Calculated properties

## LiV3O8 (space group P21/m)
r2SCAN results
net magnetization: 0.00 μB per atom

## Na2ZrS3 (space group C2/m)
r2SCAN results
net magnetization: 0.00 μB per atom

## Pb2SiO6 (space group C2/c)
r2SCAN results
net magnetization: 0.00 μB per atom

## CoGaSn (space group F-43m)
r2SCAN results
net magnetization: 0.00 μB per atom

## Ru2VGe (space group Fm-3m)
r2SCAN+rVV10 results
remark: the magnetic order is undecided
net magnetization: 0.25 μB per atom

## NiAu (space group P4/nmm)
r2SCAN results
remark: the magnetic order is undecided
net magnetization: 0.00 μB per atom

## Ni13Zn3 (space group Amm2)
r2SCAN results
net magnetization: 0.45 μB per atom

## tetratin triphosphide (Sn4P3) (space group R-3m)
r2SCAN results
net magnetization: 0.00 μB per atom

## wurtz-stannite Ag2CdGeS4
r2SCAN+rVV10 results
net magnetization: 0.00 μB per atom

## gamma-Nb4N3
LDA results
net magnetization: 0.00 μB per atom

## Ba2Ga2Ti4O13 (space group C2/m)
r2SCAN+U results
net magnetization: 0.00 μB per atom

## orthorhombic sodium tantalate (space group Pnma)
r2SCAN results
net magnetization: 0.00 μB per atom

## Y4Pt3 (space group R-3)
r2SCAN results
net magnetization: 0.00 μB per atom

## ErCu4Ag (space group F-43m)
r2SCAN results
remark: 4f moments left out
net magnetization: 0.00 μB per atom

## La7ScNb24O72 (space group P1)
r2SCAN results
net magnetization: 0.00 μB per atom

## Ni5GaAl2 (space group Cmmm)
r2SCAN results
net magnetization: 0.00 μB per atom

## A-site-ordered perovskite Cu3Mn4ThO12
r2SCAN results
net magnetization: 0.55 μB per atom
expt.: saturation moment per atom 0.45 μB

## HfIrGe (space group Pnma)
PBEsol results
net magnetization: 0.00 μB per atom

## Ba12NiRu3O28 (space group P1)
r2SCAN results
remark: the magnetic order is undecided
net magnetization: 0.09 μB per atom

## SrPd4Al8 (space group I4/mmm)
r2SCAN+rVV10 results
net magnetization: 0.00 μB per atom

## La4Rh3Au (space group Pmm2)
r2SCAN results
net magnetization: 0.00 μB per atom

## FeGa3 (space group P42/mnm)
r2SCAN results
net magnetization: 0.00 μB per atom

## 2H-barium manganite (space group P63/mmc)
HSE06 results
net magnetization: 0.00 μB per atom

## K2Na5 (space group C2/c)
r2SCAN results
net magnetization: 0.00 μB per atom